DFT results

Task: estimate the rev-vdW-DF2 result for a single WS₂ sheet placed on a single polar sheet of CuBiP₂S₆ (2×2 on 1×1 cells, the polar layer strained to fit, the polar layer's dipole towards WS2, which lies on its side with the Cu) (remark: not checked against measurements).
Answer: valence-band maximum (VBM) energy of WS₂ aligned to the vacuum beneath the polar layer -6.129 eV, conduction band offset ΔEc (WS₂ minus polar layer) 0.145 eV and vacuum-aligned CBM of WS₂ (vacuum reference below the polar layer) -4.273 eV